Compound & Symmetry & Case & experiment & Functional & Remark & Result \\
\hline
HfTiCN & No. 99 & zirconium at the titanium position (Zr_Ti) (next to 5 C and 1 N), 1 in 12 & - & r²SCAN+SOC & - & density of states within about 0.4 eV of the Fermi level 0.277 states/eV per atom \\
CrB-type strontium monogermanide(001) surface & - & 10.3 Å film & - & HSE06 & - & density of states within about 0.2 eV of the Fermi level 0.194 states/eV per atom \\
Mo3Nb2Ta & No. 35 & vanadium at the tantalum position, 1 in 4 & - & r²SCAN & - & density of states within about 0.4 eV of the Fermi level 0.723 states/eV per atom \\
Al$_{2}$BiLaO$_{6}$ & R3 & neutral Bi antisite on the Al site (site 2 of 2), supercell size: 40 atoms, reference: pure elements & - & r²SCAN & - & defect formation energy 9.8 eV \\
WNbS3Te & No. 25 & - & - & r²SCAN+rVV10 & - & density of states within about 0.4 eV of the Fermi level 0.408 states/eV per atom \\
HgNa3F6 & No. 146 & - & - & HSE06 & doubtful: the average over energy may be far from the value at the Fermi level itself, and can even change the other way & density of states within about 0.4 eV of the Fermi level 0.534 states/eV per atom \\
Pb4SnS5 & C2/m & (110) surface, 7.8 Å film & - & HISS+SOC & - & calculated smallest direct gap 1.881 eV \\
Al5Ti2 & No. 12 & - & - & GGA-PBEsol & - & density of states within about 0.2 eV of the Fermi level 0.581 states/eV per atom \\
Cs4Se2Te3S & No. 1 & - & - & r²SCAN & - & volume 44 Å³ per atom \\
high-pressure clinoenstatite (magnesium metasilicate) & - & - & MgSiO3 (enstatite, Pbca): band gap = 8.8 eV (300 K, normal-incidence specular reflectance) & DD-r²SCANH & - & calculated widest gap near the Fermi level 8.931 eV; calculated gap between filled and empty levels 8.931 eV \\
AlIn2AsSb2(100) surface & No. 119 & 8.8 Å film & - & MS-B86bl & - & electron affinity 3.7 eV \\
La6IrCo & R-3 & - & - & SG4 & - & density of states within about 0.4 eV of the Fermi level 1.165 states/eV per atom \\